compound  system  functional  remark  net GPC (Mo, 200 °C) [atoms/nm²]  net GPC (Mo, 300 °C) [atoms/nm²]
thermal ALD of molybdenum on Mo(110) with Mo(CH2CHCHCH2)3 as the precursor, followed by CH3CH2I and then H2  doses: 10 Pa for 2 s then 100 Pa for 10 s then 100 Pa for 10 s, with 5 s purges  a mean-field microkinetic model on r2SCAN+rVV10//rev-vdW-DF2 (worse than guessing on published processes)  this model missed its lab check; the precursor already loosens a ligand as it lands; the model has no sink for the precursor's carbon, so any that stays limits growth; no growth of Mo, with solid MoC favoured; that may be false, as this functional puts deposition too far uphill  0.00  0.0097